Relaxed structures from a DFT study of these cases:
- Fe on In's site with added H near the interface of amorphous HfO2 on amorphous In2O3
- Fe on In's site near the interface of amorphous HfO2 on amorphous In2O3

They can include metastable forms and reference structures, such as a clean host or a free molecule. Learned potentials proposed many of the starting structures, and made any amorphous part.

A periodic cell (FeHHf40In51O158, charge +1, net moment 1 μB), relaxed in r2SCAN:
251
Lattice="11 0 0 0 11 0 0 0 26.2338" pbc="T T T"
O 10.902 9.512 0.033
Hf 7.725 8.173 0.227
Hf 5.53 5.538 0.3
O 9.53 7.182 0.286
O 5.854 9.503 0.266
O 10.985 4.583 0.426
In 9.851 0.255 0.629
O 1.088 0.852 0.576
In 1.784 5.721 0.64
O 3.852 6.509 0.557
O 7.752 0.885 0.746
O 2.728 3.705 1.001
O 2.809 9.697 1.141
In 5.748 0.376 1.396
In 0.777 2.917 1.412
In 4.347 8.331 1.463
O 3.797 1.298 1.602
O 6.475 7.25 1.665
O 8.669 9.355 1.699
O 9.924 1.996 1.898
In 10.714 8.361 1.923
In 7.951 2.874 2.032
O 5.572 4.648 2.075
O 1.494 7.288 2.124
In 2.147 0.171 2.474
O 6.117 2.053 2.648
In 4.205 3.098 2.697
O 1.027 4.783 2.904
O 8.264 4.723 3.044
O 0.208 10.217 3.097
O 5.633 10.191 3.235
O 1.383 1.971 3.298
In 6.511 5.942 3.43
O 4.25 7.531 3.443
In 7.475 9.176 3.355
In 10.16 5.354 3.618
In 2.365 6.468 3.816
O 10.023 7.476 3.765
In 10.306 1.425 3.919
O 8.265 1.978 4.093
O 3.509 4.522 4.186
O 7.145 7.565 4.529
O 2.687 10.562 4.523
In 6.348 0.951 4.572
O 4.352 1.993 4.654
In 1.585 3.616 4.665
O 10.438 3.435 4.772
In 4.241 9.053 4.912
O 7.888 10.41 4.98
In 0.801 9.602 5.061
O 2.25 8.058 5.345
O 6.414 4.989 5.384
In 8.304 3.581 5.489
O 1.281 5.596 5.58
O 10.718 0.478 5.712
O 9.216 5.505 5.683
In 8.961 7.542 5.659
In 4.795 3.705 5.818
In 3.209 0.874 6.15
O 6.698 2.387 6.222
O 5.099 10.679 6.201
O 1.84 2.564 6.45
O 10.38 8.897 6.507
O 4.636 7.912 6.723
In 8.999 10.567 6.69
In 10.751 4.936 7.006
In 2.622 6.706 7.015
In 6.054 6.331 7.059
O 4.199 5.199 7.242
O 7.563 7.894 7.2
O 9.627 3.111 7.439
In 0.327 1.599 7.54
O 4.215 2.341 7.481
O 1.894 10.893 7.627
In 6.019 1.388 7.894
In 5.732 9.343 7.945
O 7.419 10.782 8.131
O 1.55 5.011 8.151
O 10.119 6.48 8.301
O 10.14 0.111 8.416
In 2.96 3.605 8.547
O 7.287 5.197 8.572
In 0.41 9.261 8.582
O 1.782 7.675 8.666
O 4.718 10.984 9.039
In 8.299 7.181 9.064
In 8.647 3.48 9.341
O 6.012 7.748 9.279
O 1.486 2.182 9.372
In 2.661 0.377 9.621
O 6.618 2.449 9.603
O 9.588 8.859 9.696
In 0.665 6.014 9.751
O 10.367 4.359 10.044
H 3.063 7.539 10.039
In 8.664 10.816 10.013
In 6.01 4.609 10.146
O 4.028 4.268 10.172
O 1.344 10.003 10.421
O 9.287 1.83 10.653
In 5.578 0.805 10.871
O 6.637 9.922 10.878
O 3.358 7.511 10.975
In 0.323 2.852 11.114
Fe 6.026 8.084 11.103
O 7.887 7.363 11.155
O 3.613 1.212 11.326
O 7.7 4.333 11.39
O 1.629 4.762 11.505
O 0.424 7.157 11.467
O 5.638 6.205 11.559
In 9.671 8.283 11.818
In 3.622 5.483 11.909
In 1.89 8.687 11.923
O 9.013 10.287 12.064
O 6.747 1.182 12.482
In 8.265 2.637 12.46
In 7.503 5.988 12.75
O 0.996 1.621 12.777
O 10.213 3.679 12.893
In 0.167 5.519 12.946
In 3.054 2.311 13.036
O 5.891 8.529 12.967
O 4.489 3.803 13.114
In 7.137 10.226 13.202
O 0.214 9.023 13.309
O 9.408 6.805 13.393
O 3.205 9.185 13.443
In 10.291 10.862 13.595
O 3.596 6.317 13.886
O 9.271 1.596 14.043
O 1.62 3.961 14.19
O 7.259 3.461 14.259
O 6.364 6.04 14.495
Hf 4.555 8.064 14.547
O 3.699 1.058 14.588
Hf 0.162 2.653 14.578
O 8.851 9.403 14.627
O 0.654 6.353 14.835
In 2.276 10.472 14.771
Hf 5.446 4.176 14.862
O 6.923 0.318 15.132
O 0.53 0.551 15.177
Hf 10.434 7.983 15.171
Hf 2.424 5.526 15.464
O 6.283 8.477 15.578
Hf 7.994 2.144 15.678
O 9.719 3.584 15.701
O 1.227 8.844 15.687
O 3.613 3.886 15.891
O 3.879 9.744 16.034
Hf 4.95 0.6 16.197
O 9.06 6.467 16.17
O 5.932 2.548 16.295
O 3.465 7.169 16.253
Hf 7.066 6.84 16.435
Hf 8.065 9.985 16.494
O 9.197 0.725 16.608
O 0.977 2.485 16.574
O 5.753 5.267 16.721
O 9.934 9.044 16.921
Hf 9.374 4.742 17.286
Hf 2.392 8.549 17.304
Hf 0.158 0.846 17.421
O 1.828 5.088 17.366
O 8.081 3.19 17.526
O 6.298 10.76 17.494
O 3.652 1.135 17.607
Hf 2.618 3.155 17.644
O 7.538 8.349 17.708
O 1.434 10.368 17.928
Hf 6.3 3.954 18.072
O 0.806 7.478 18.087
O 7.657 5.61 18.283
O 4.443 3.409 18.562
O 10.648 4.492 18.748
O 8.571 10.262 18.83
O 1.522 1.695 18.946
Hf 10.167 8.627 18.942
O 10.093 1.593 19.029
Hf 6.605 9.672 19.133
O 3.221 9.044 19.16
Hf 1.276 5.843 19.329
Hf 2.947 0.152 19.384
O 5.83 7.869 19.473
O 2.161 3.906 19.624
O 3.209 6.257 19.616
O 9.071 7.274 19.872
O 4.983 10.735 19.913
Hf 0.255 2.966 20.126
O 6.146 4.488 20.115
Hf 7.161 6.432 20.23
O 10.581 9.999 20.339
Hf 8.975 0.589 20.419
Hf 4.113 3.682 20.532
O 7.233 1.815 20.575
O 0.496 7.526 20.572
Hf 4.044 7.687 20.552
O 3.686 1.713 20.787
O 7.22 10.261 21.057
O 0.32 4.965 21.153
O 2.001 10.742 21.226
O 9.611 2.504 21.332
O 8.465 5.161 21.283
Hf 5.652 0.789 21.53
O 5.491 6.649 21.561
Hf 7.483 3.502 21.827
Hf 9.923 6.568 21.837
Hf 0.9 9.13 21.799
O 1.122 2.5 21.977
O 3.222 4.73 21.987
O 7.83 7.605 21.995
O 5.402 2.862 22.147
O 2.794 8.067 22.087
O 9.32 0.156 22.381
O 10.035 8.552 22.658
O 4.293 10.947 22.74
Hf 2.512 1.091 22.819
Hf 8.064 9.581 22.895
Hf 1.341 4.479 23.005
O 6.503 4.786 23.213
O 0.669 6.496 23.177
Hf 10.26 1.802 23.276
Hf 6.534 6.805 23.402
O 6.813 0.323 23.526
O 8.238 2.776 23.504
Hf 4.471 4.409 23.616
O 6.185 8.837 23.648
O 0.84 0.596 23.782
O 3.033 2.833 23.82
O 9.225 6.3 23.897
O 1.18 9.041 23.874
O 10.779 3.679 23.991
O 4.615 6.431 24.054
Hf 2.652 7.313 24.06
O 2.517 5.239 24.492
Hf 5.057 10.318 24.546
Hf 10.484 7.889 24.708
O 8.601 9.038 24.817
O 3.161 0.448 24.873
O 3.55 8.929 24.941
O 9.4 1.135 25.019
Hf 7.467 1.776 25.099
In 9.419 4.752 25.32
O 4.992 3.903 25.517
O 6.925 6.569 25.452
O 5.512 1.15 25.586
O 1.273 7.341 25.623
Hf 1.817 10.115 25.588
In 3.568 2.263 25.883
O 7.88 3.586 26.178

A periodic cell (FeHHf40In51O158, charge -1, net moment 1 μB), relaxed in r2SCAN:
251
Lattice="11 0 0 0 11 0 0 0 26.2338" pbc="T T T"
O 10.892 9.503 0.002
Hf 7.723 8.166 0.227
O 5.866 9.488 0.226
Hf 5.534 5.535 0.313
O 9.53 7.161 0.256
O 0.012 4.588 0.383
O 3.861 6.518 0.541
In 9.861 0.257 0.634
O 1.085 0.848 0.557
O 7.758 0.867 0.727
In 1.79 5.738 0.653
O 2.736 3.707 0.989
O 2.807 9.693 1.113
In 5.761 0.359 1.389
In 0.777 2.931 1.401
In 4.357 8.339 1.48
O 3.802 1.285 1.586
O 6.484 7.235 1.654
O 8.662 9.338 1.686
O 9.914 2.021 1.874
In 10.702 8.366 1.927
In 7.947 2.911 2.041
O 5.581 4.641 2.076
O 1.493 7.309 2.118
In 2.144 0.17 2.461
O 6.123 2.047 2.622
In 4.207 3.088 2.69
O 1.013 4.803 2.884
O 8.272 4.788 2.982
O 0.181 10.246 3.057
O 5.628 10.155 3.197
O 1.378 1.984 3.273
In 6.506 5.957 3.441
O 4.276 7.496 3.439
In 7.495 9.169 3.38
In 10.15 5.395 3.639
In 2.371 6.468 3.806
O 9.993 7.521 3.787
In 10.298 1.448 3.902
O 8.261 2.025 4.085
O 3.51 4.514 4.174
O 2.664 10.572 4.502
In 6.345 0.963 4.567
O 4.365 1.983 4.635
In 1.58 3.626 4.646
O 7.12 7.577 4.59
O 10.433 3.46 4.762
In 4.232 9.055 4.891
In 0.764 9.6 5.028
O 7.869 10.449 4.972
O 2.237 8.072 5.299
O 6.423 4.968 5.372
In 8.32 3.581 5.536
O 1.283 5.601 5.568
O 10.715 0.508 5.698
O 9.207 5.526 5.701
In 8.928 7.562 5.731
In 4.789 3.699 5.808
In 3.206 0.868 6.143
O 6.712 2.377 6.232
O 5.069 10.661 6.19
O 1.853 2.576 6.425
O 10.322 8.949 6.497
O 4.62 7.902 6.707
In 8.98 10.638 6.685
In 10.784 4.957 7.007
In 6.043 6.326 7.015
In 2.638 6.739 6.992
O 4.208 5.197 7.243
O 7.479 7.903 7.334
In 0.345 1.631 7.533
O 4.224 2.348 7.457
O 9.641 3.151 7.45
O 1.885 10.928 7.637
In 6.031 1.429 7.933
In 5.673 9.371 7.952
O 7.398 10.79 8.135
O 1.591 5.031 8.156
O 10.177 6.518 8.256
O 10.129 0.17 8.413
In 2.994 3.616 8.549
O 1.708 7.745 8.537
O 7.267 5.281 8.592
In 0.394 9.325 8.552
O 4.718 0.051 9.062
In 8.404 7.149 9.08
O 1.499 2.21 9.372
In 8.676 3.528 9.367
O 5.572 7.913 9.453
In 2.66 0.393 9.638
O 6.644 2.502 9.627
In 0.786 6.107 9.735
O 9.588 8.906 9.684
In 8.649 10.864 10.001
O 10.381 4.469 10.067
O 4.064 4.174 10.214
In 6.02 4.66 10.169
H 3.724 7.414 10.291
O 1.35 10.001 10.442
O 9.31 1.879 10.679
In 5.568 0.887 10.912
O 3.025 7.121 10.903
O 6.645 10.011 10.946
In 0.333 2.911 11.096
O 7.933 7.336 11.11
Fe 5.997 8.194 11.159
O 3.581 1.15 11.399
O 7.701 4.384 11.422
O 0.377 7.158 11.471
O 1.619 4.702 11.577
O 5.592 6.248 11.606
In 9.659 8.316 11.806
In 1.908 8.63 11.875
In 3.626 5.338 11.974
O 9.045 10.326 12.053
O 6.755 1.241 12.529
In 8.268 2.688 12.483
In 7.492 6.053 12.75
O 0.924 1.59 12.762
O 10.209 3.687 12.93
In 0.108 5.539 12.914
O 5.974 8.559 13.037
In 3.018 2.264 13.082
O 4.529 3.687 13.124
In 7.208 10.293 13.223
O 0.231 9.059 13.305
In 10.476 0.005 13.368
O 9.396 6.859 13.418
O 3.223 8.982 13.456
O 3.795 6.091 14.022
O 9.254 1.582 14.053
O 1.645 3.881 14.229
O 7.246 3.549 14.295
O 6.404 6.132 14.539
O 3.682 0.982 14.593
Hf 0.14 2.647 14.613
Hf 4.635 7.958 14.59
O 8.801 9.371 14.647
In 2.288 10.373 14.731
O 0.688 6.371 14.768
Hf 5.402 4.252 14.856
Hf 10.428 8.031 15.131
O 6.906 0.342 15.16
O 0.55 0.531 15.165
Hf 2.396 5.495 15.485
Hf 7.965 2.175 15.661
O 9.715 3.608 15.706
O 6.246 8.47 15.732
O 1.235 8.805 15.685
O 3.608 3.863 15.93
O 3.87 9.72 16.057
Hf 4.936 0.576 16.197
O 9.127 6.492 16.212
O 5.911 2.567 16.295
O 3.428 7.144 16.261
Hf 7.119 6.848 16.481
Hf 8.093 10.03 16.485
O 9.178 0.778 16.613
O 0.938 2.462 16.61
O 5.744 5.31 16.737
O 10.016 9.204 16.894
Hf 9.387 4.739 17.3
Hf 2.374 8.53 17.311
Hf 0.145 0.785 17.398
O 1.785 5.063 17.371
O 8.07 3.201 17.522
O 6.278 10.715 17.496
O 3.67 1.139 17.624
Hf 2.604 3.126 17.652
O 7.741 8.352 17.748
O 1.494 10.371 17.901
Hf 6.278 3.956 18.046
O 0.753 7.475 18.095
O 7.662 5.606 18.281
O 4.431 3.411 18.566
O 10.637 4.472 18.774
O 8.547 10.319 18.82
Hf 10.06 8.607 18.873
O 10.108 1.567 19.029
O 1.526 1.666 18.955
Hf 6.612 9.653 19.128
O 3.213 9.027 19.165
Hf 1.254 5.834 19.342
Hf 2.947 0.133 19.375
O 5.843 7.828 19.387
O 2.156 3.891 19.627
O 3.191 6.259 19.589
O 9.069 7.225 19.888
O 4.986 10.693 19.923
Hf 0.263 2.938 20.123
O 6.146 4.466 20.108
Hf 7.158 6.405 20.233
O 10.561 9.939 20.28
Hf 8.975 0.588 20.413
Hf 4.115 3.652 20.534
Hf 4.048 7.676 20.522
O 7.23 1.793 20.571
O 0.498 7.468 20.591
O 3.692 1.688 20.781
O 7.224 10.236 21.049
O 0.321 4.935 21.164
O 1.978 10.732 21.216
O 9.609 2.49 21.327
O 8.464 5.131 21.278
Hf 5.657 0.76 21.537
O 5.499 6.662 21.532
Hf 7.477 3.481 21.82
Hf 9.921 6.54 21.834
Hf 0.887 9.1 21.759
O 1.123 2.477 21.976
O 3.226 4.717 21.972
O 7.828 7.587 21.987
O 5.402 2.836 22.148
O 2.795 8.047 22.055
O 9.342 0.13 22.366
O 10.034 8.533 22.64
O 4.284 10.925 22.728
Hf 2.507 1.068 22.818
Hf 8.068 9.563 22.883
Hf 1.341 4.457 23.007
O 6.491 4.782 23.183
O 0.662 6.472 23.187
Hf 10.256 1.789 23.276
Hf 6.536 6.799 23.4
O 6.81 0.31 23.501
O 8.23 2.755 23.492
Hf 4.465 4.404 23.613
O 6.179 8.829 23.618
O 0.839 0.594 23.794
O 3.026 2.823 23.809
O 1.179 9.033 23.838
O 9.211 6.29 23.88
O 10.768 3.668 23.978
O 4.61 6.433 24.013
Hf 2.65 7.307 24.036
O 2.53 5.232 24.473
Hf 5.057 10.302 24.541
Hf 10.486 7.881 24.696
O 8.592 9.015 24.797
O 3.163 0.437 24.861
O 3.547 8.923 24.907
O 9.397 1.119 25.008
Hf 7.466 1.771 25.105
In 9.418 4.766 25.327
O 6.918 6.558 25.439
O 4.997 3.904 25.507
O 5.513 1.141 25.568
O 1.286 7.349 25.607
Hf 1.81 10.102 25.572
In 3.567 2.254 25.879
O 7.878 3.579 26.16

A periodic cell (FeHHf40In51O158, net moment 2 μB), relaxed in r2SCAN:
251
Lattice="11 0 0 0 11 0 0 0 26.2338" pbc="T T T"
O 10.899 9.512 0.02
Hf 7.725 8.178 0.233
O 5.859 9.504 0.24
Hf 5.504 5.553 0.293
O 9.53 7.186 0.281
O 10.992 4.586 0.391
In 9.856 0.26 0.635
O 1.088 0.861 0.558
O 3.834 6.534 0.556
O 7.758 0.872 0.73
In 1.766 5.739 0.68
O 2.727 3.715 0.991
O 2.81 9.709 1.126
In 5.757 0.378 1.386
In 0.772 2.929 1.394
In 4.356 8.354 1.477
O 3.8 1.304 1.588
O 6.47 7.274 1.674
O 8.657 9.357 1.7
O 9.915 2.018 1.88
In 10.692 8.381 1.935
In 7.95 2.912 2.031
O 5.574 4.663 2.061
O 1.477 7.323 2.131
In 2.143 0.185 2.464
O 6.123 2.063 2.622
In 4.209 3.108 2.684
O 1.012 4.815 2.879
O 8.275 4.787 2.977
O 0.183 10.254 3.068
O 5.621 10.179 3.202
O 1.374 1.996 3.275
In 6.517 5.96 3.427
O 4.253 7.531 3.44
In 7.472 9.172 3.374
In 10.15 5.399 3.634
In 2.366 6.49 3.812
O 9.982 7.521 3.782
In 10.298 1.46 3.907
O 8.262 2.033 4.086
O 3.509 4.535 4.166
O 2.662 10.589 4.505
In 6.342 0.977 4.562
O 4.358 2.002 4.632
In 1.585 3.638 4.642
O 7.115 7.581 4.587
O 10.437 3.474 4.77
In 4.22 9.075 4.894
In 0.765 9.62 5.039
O 7.862 10.451 4.966
O 2.228 8.09 5.308
O 6.418 4.981 5.361
In 8.313 3.592 5.531
O 1.288 5.614 5.563
O 10.71 0.518 5.702
O 9.202 5.534 5.695
In 8.925 7.569 5.722
In 4.785 3.715 5.805
In 3.2 0.889 6.142
O 6.704 2.391 6.226
O 5.066 10.68 6.191
O 1.843 2.592 6.43
O 10.316 8.956 6.492
O 4.62 7.917 6.695
In 8.973 10.644 6.68
In 10.783 4.956 6.991
In 6.041 6.339 7.006
In 2.635 6.749 6.994
O 4.207 5.212 7.242
O 7.482 7.91 7.328
In 0.336 1.639 7.536
O 4.219 2.361 7.457
O 9.631 3.156 7.456
O 1.882 10.939 7.636
In 6.027 1.438 7.922
In 5.673 9.386 7.939
O 1.583 5.03 8.15
O 7.397 10.804 8.134
O 10.172 6.503 8.256
O 10.125 0.171 8.414
In 2.983 3.62 8.547
O 1.696 7.743 8.535
In 0.395 9.332 8.549
O 7.269 5.277 8.589
O 4.713 0.067 9.062
In 8.406 7.151 9.069
O 1.487 2.212 9.38
In 8.672 3.536 9.37
O 5.561 7.921 9.427
In 2.656 0.403 9.637
O 6.641 2.504 9.621
In 0.775 6.098 9.73
O 9.593 8.903 9.683
In 8.651 10.86 10
O 10.374 4.463 10.087
O 4.06 4.171 10.21
In 6.013 4.661 10.156
H 3.701 7.414 10.265
O 1.365 9.996 10.431
O 9.296 1.88 10.675
In 5.563 0.894 10.903
O 3.012 7.119 10.887
O 6.646 10.018 10.917
In 0.322 2.893 11.108
O 7.929 7.337 11.097
Fe 6 8.196 11.128
O 3.579 1.177 11.392
O 7.683 4.379 11.427
O 0.371 7.144 11.47
O 1.614 4.684 11.573
O 5.584 6.257 11.574
In 9.658 8.311 11.802
In 1.902 8.623 11.867
In 3.618 5.343 11.963
O 9.04 10.321 12.047
O 6.749 1.239 12.516
In 8.265 2.684 12.488
In 7.467 6.062 12.738
O 0.916 1.569 12.773
O 10.207 3.676 12.934
In 0.101 5.528 12.905
O 5.973 8.557 12.993
In 3.006 2.273 13.087
O 4.518 3.701 13.13
In 7.194 10.289 13.211
O 0.249 9.044 13.295
O 9.38 6.854 13.408
O 3.229 9.026 13.421
In 10.41 10.942 13.462
O 3.7 6.159 13.959
O 9.255 1.576 14.056
O 1.658 3.861 14.216
O 7.262 3.51 14.304
O 6.345 6.096 14.508
O 3.677 0.979 14.587
Hf 0.147 2.631 14.608
Hf 4.617 7.968 14.559
O 8.862 9.411 14.624
In 2.284 10.37 14.727
O 0.665 6.332 14.779
Hf 5.424 4.198 14.866
O 6.917 0.318 15.146
Hf 10.428 7.996 15.139
O 0.556 0.518 15.178
Hf 2.405 5.487 15.469
O 6.287 8.466 15.627
Hf 7.981 2.142 15.679
O 9.72 3.576 15.718
O 1.234 8.795 15.686
O 3.615 3.856 15.918
O 3.88 9.701 16.034
Hf 4.942 0.566 16.193
O 9.087 6.458 16.181
O 5.92 2.537 16.296
O 3.455 7.131 16.25
Hf 7.096 6.831 16.458
Hf 8.086 9.985 16.484
O 9.195 0.729 16.617
O 0.958 2.461 16.601
O 5.758 5.271 16.73
O 9.961 9.064 16.91
Hf 9.379 4.726 17.3
Hf 2.401 8.521 17.304
Hf 0.159 0.801 17.412
O 1.812 5.058 17.369
O 8.076 3.177 17.535
O 6.293 10.727 17.491
O 3.657 1.111 17.611
Hf 2.617 3.122 17.65
O 7.598 8.336 17.722
O 1.45 10.337 17.929
Hf 6.293 3.94 18.065
O 0.803 7.456 18.092
O 7.662 5.597 18.287
O 4.444 3.384 18.567
O 10.647 4.471 18.762
O 8.574 10.261 18.825
Hf 10.156 8.606 18.927
O 10.105 1.568 19.028
O 1.53 1.661 18.954
Hf 6.615 9.651 19.128
O 3.229 9.017 19.162
Hf 1.276 5.822 19.335
Hf 2.952 0.124 19.383
O 5.837 7.843 19.453
O 2.165 3.882 19.624
O 3.212 6.239 19.609
O 9.077 7.249 19.875
O 4.99 10.709 19.914
Hf 0.263 2.939 20.123
O 6.147 4.471 20.113
Hf 7.164 6.413 20.236
O 10.583 9.969 20.326
Hf 8.98 0.575 20.413
Hf 4.12 3.655 20.534
O 7.237 1.796 20.569
O 0.5 7.5 20.577
Hf 4.051 7.664 20.551
O 3.691 1.688 20.788
O 7.227 10.242 21.05
O 0.329 4.946 21.154
O 2.002 10.72 21.226
O 9.615 2.488 21.326
O 8.471 5.14 21.281
Hf 5.661 0.766 21.531
O 5.5 6.64 21.563
Hf 7.486 3.483 21.822
Hf 9.926 6.551 21.837
Hf 0.902 9.108 21.793
O 1.128 2.48 21.974
O 3.231 4.716 21.975
O 7.835 7.589 21.988
O 5.409 2.842 22.145
O 2.797 8.04 22.084
O 9.331 0.138 22.373
O 10.037 8.537 22.654
O 4.295 10.927 22.731
Hf 2.52 1.075 22.816
Hf 8.068 9.567 22.889
Hf 1.346 4.464 23.002
O 6.507 4.773 23.204
O 0.656 6.476 23.184
Hf 10.265 1.786 23.272
Hf 6.556 6.79 23.412
O 6.815 0.308 23.509
O 8.243 2.758 23.494
Hf 4.474 4.404 23.612
O 6.186 8.822 23.633
O 0.847 0.581 23.781
O 3.034 2.824 23.812
O 9.202 6.293 23.891
O 1.182 9.025 23.868
O 10.777 3.666 23.976
O 4.632 6.423 24.064
Hf 2.657 7.303 24.066
O 2.533 5.232 24.469
Hf 5.061 10.305 24.543
Hf 10.483 7.882 24.711
O 8.596 9.027 24.808
O 3.167 0.443 24.863
O 3.55 8.926 24.93
O 9.408 1.121 25.011
Hf 7.473 1.765 25.099
In 9.416 4.743 25.306
O 4.99 3.906 25.514
O 6.925 6.563 25.463
O 5.515 1.148 25.569
O 1.273 7.328 25.619
Hf 1.815 10.116 25.579
In 3.567 2.262 25.878
O 7.886 3.569 26.158

A periodic cell (FeHHf40In51O158, net moment 4 μB), relaxed in r2SCAN:
251
Lattice="11 0 0 0 11 0 0 0 26.2338" pbc="T T T"
O 10.904 9.516 0.032
Hf 7.719 8.197 0.22
O 5.862 9.521 0.235
Hf 5.47 5.572 0.273
O 9.523 7.195 0.283
O 10.971 4.597 0.414
In 9.843 0.257 0.618
O 1.09 0.862 0.561
O 3.814 6.564 0.58
O 7.747 0.891 0.731
In 1.749 5.754 0.711
O 2.716 3.728 0.994
O 2.818 9.712 1.137
In 5.744 0.396 1.372
In 0.768 2.927 1.389
In 4.374 8.374 1.509
O 3.79 1.318 1.585
O 6.47 7.327 1.703
O 8.666 9.383 1.681
O 9.917 2.008 1.866
In 10.685 8.395 1.942
In 7.947 2.898 2.017
O 5.546 4.697 2.055
O 1.466 7.34 2.168
In 2.143 0.188 2.466
O 6.106 2.083 2.615
In 4.191 3.129 2.677
O 1.011 4.826 2.879
O 8.239 4.751 3.033
O 0.195 10.249 3.099
O 5.618 10.177 3.169
O 1.375 1.998 3.276
In 7.464 9.15 3.336
In 6.486 5.97 3.437
O 4.245 7.539 3.473
In 10.139 5.39 3.615
O 9.929 7.501 3.75
In 2.354 6.5 3.845
In 10.294 1.434 3.888
O 8.258 1.998 4.056
O 3.487 4.552 4.172
In 6.334 0.959 4.528
O 2.68 10.575 4.496
O 4.333 2.026 4.608
In 1.561 3.644 4.649
O 7.099 7.59 4.577
O 10.419 3.455 4.72
In 4.24 9.068 4.937
O 7.893 10.437 4.908
In 0.801 9.638 5.077
O 6.396 5.016 5.381
O 2.241 8.086 5.362
In 8.3 3.595 5.467
O 1.252 5.618 5.572
O 10.709 0.51 5.692
O 9.209 5.518 5.677
In 8.913 7.548 5.704
In 4.78 3.728 5.795
In 3.204 0.898 6.113
O 5.099 10.717 6.127
O 6.684 2.41 6.16
O 1.827 2.583 6.426
O 10.336 8.92 6.473
In 8.985 10.604 6.64
O 4.63 7.946 6.75
In 10.739 4.961 7.023
In 2.619 6.737 7.042
In 6.025 6.335 7.082
O 4.181 5.213 7.236
O 7.519 7.891 7.283
O 4.216 2.36 7.434
O 9.618 3.122 7.408
In 0.327 1.612 7.529
O 1.878 10.894 7.561
In 6.016 1.367 7.805
In 5.751 9.335 8.005
O 7.409 10.782 8.022
O 1.559 5.02 8.14
O 10.072 6.482 8.306
O 10.131 0.126 8.389
In 2.948 3.591 8.532
O 7.257 5.212 8.57
O 1.681 7.688 8.613
In 0.365 9.27 8.573
O 4.712 10.998 8.946
In 8.273 7.179 9.144
In 8.673 3.493 9.338
O 5.872 7.713 9.344
O 1.5 2.146 9.352
O 6.64 2.452 9.506
In 2.673 0.323 9.561
In 0.682 6.045 9.734
O 9.592 8.878 9.707
O 10.428 4.341 9.976
In 8.69 10.84 10.007
In 6.005 4.535 10.119
O 4.036 4.112 10.189
O 1.379 9.961 10.403
O 9.314 1.838 10.647
O 6.795 10.199 10.736
In 5.623 0.922 10.782
H 4.668 9.17 10.81
In 0.34 2.851 11.108
Fe 5.392 7.861 11.132
O 7.988 7.299 11.187
O 3.637 1.089 11.277
O 7.747 4.279 11.32
O 3.485 7.305 11.262
O 1.621 4.703 11.517
O 0.453 7.13 11.472
O 5.657 5.998 11.628
In 9.711 8.281 11.838
In 1.977 8.597 11.843
In 3.605 5.311 11.97
O 9.028 10.281 12.102
O 6.652 1.267 12.524
In 8.266 2.611 12.455
In 7.603 5.943 12.705
O 1.038 1.655 12.778
O 10.204 3.672 12.882
O 5.785 8.544 12.903
In 3.094 2.146 12.978
In 0.203 5.5 12.974
In 7.06 10.242 13.013
O 4.472 3.648 13.096
O 0.26 9.025 13.316
O 9.485 6.784 13.443
O 3.159 9.042 13.514
In 10.222 10.79 13.697
O 9.268 1.588 14.039
O 3.915 6.038 14.099
O 7.227 3.46 14.24
O 1.556 4.016 14.246
O 6.569 6.011 14.499
O 3.679 0.953 14.569
Hf 0.16 2.643 14.564
Hf 4.549 8.007 14.597
O 8.847 9.323 14.65
Hf 5.403 4.242 14.805
O 0.775 6.425 14.802
In 2.238 10.398 14.752
O 6.907 0.287 15.097
O 0.529 0.543 15.179
Hf 10.447 7.947 15.183
Hf 2.442 5.484 15.521
Hf 7.952 2.139 15.644
O 6.258 8.444 15.564
O 9.703 3.568 15.696
O 1.188 8.867 15.752
O 3.599 3.815 15.914
O 3.854 9.729 16.08
Hf 4.937 0.583 16.178
O 9.135 6.448 16.216
O 5.902 2.55 16.268
O 3.41 7.179 16.276
Hf 7.11 6.812 16.402
Hf 8.047 9.973 16.465
O 9.174 0.712 16.588
O 0.949 2.466 16.59
O 5.716 5.305 16.69
O 9.923 9.055 16.946
Hf 9.375 4.702 17.292
Hf 2.38 8.562 17.331
Hf 0.129 0.819 17.412
O 1.829 5.056 17.401
O 8.044 3.175 17.509
O 6.287 10.751 17.477
O 3.634 1.115 17.605
Hf 2.61 3.106 17.647
O 7.513 8.342 17.688
Hf 6.263 3.959 18.02
O 1.404 10.355 17.985
O 0.801 7.458 18.112
O 7.642 5.598 18.254
O 4.434 3.387 18.566
O 10.644 4.471 18.765
O 8.555 10.252 18.838
Hf 10.168 8.62 18.938
O 10.077 1.583 19.021
O 1.509 1.675 18.959
Hf 6.596 9.665 19.116
O 3.211 9.027 19.203
Hf 1.275 5.823 19.344
Hf 2.936 0.142 19.391
O 5.827 7.865 19.5
O 2.157 3.882 19.641
O 3.216 6.229 19.636
O 9.073 7.251 19.858
O 4.981 10.746 19.893
Hf 0.252 2.948 20.125
O 6.143 4.482 20.088
Hf 7.157 6.418 20.211
Hf 8.966 0.576 20.413
O 10.568 9.985 20.352
Hf 4.109 3.68 20.528
O 7.231 1.804 20.578
O 0.496 7.511 20.598
Hf 4.044 7.661 20.577
O 3.675 1.707 20.796
O 7.203 10.253 21.054
O 0.318 4.958 21.163
O 1.995 10.731 21.239
O 9.607 2.496 21.327
O 8.454 5.156 21.283
Hf 5.644 0.783 21.517
O 5.498 6.618 21.584
Hf 7.478 3.492 21.817
Hf 9.912 6.566 21.835
Hf 0.895 9.121 21.808
O 1.112 2.489 21.988
O 3.218 4.726 21.988
O 7.831 7.604 21.978
O 5.4 2.862 22.137
O 2.791 8.036 22.111
O 9.312 0.15 22.378
O 10.03 8.547 22.664
O 4.292 10.934 22.729
Hf 2.512 1.083 22.818
Hf 8.056 9.575 22.885
Hf 1.333 4.475 23.009
O 6.51 4.765 23.23
O 0.623 6.476 23.213
Hf 10.26 1.793 23.267
Hf 6.576 6.781 23.41
O 6.81 0.309 23.522
O 8.238 2.763 23.489
Hf 4.47 4.41 23.61
O 6.188 8.815 23.647
O 0.838 0.581 23.78
O 3.03 2.83 23.819
O 9.16 6.306 23.891
O 1.177 9.024 23.883
O 10.769 3.671 23.992
O 4.646 6.417 24.107
Hf 2.659 7.305 24.089
O 2.526 5.239 24.475
Hf 5.062 10.311 24.538
Hf 10.479 7.884 24.715
O 8.601 9.047 24.812
O 3.162 0.445 24.863
O 3.551 8.931 24.937
O 9.399 1.128 25.009
Hf 7.466 1.771 25.087
In 9.407 4.752 25.305
O 4.973 3.912 25.522
O 6.919 6.573 25.483
O 5.505 1.162 25.563
O 1.268 7.333 25.638
Hf 1.819 10.116 25.586
In 3.555 2.268 25.875
O 7.884 3.575 26.159
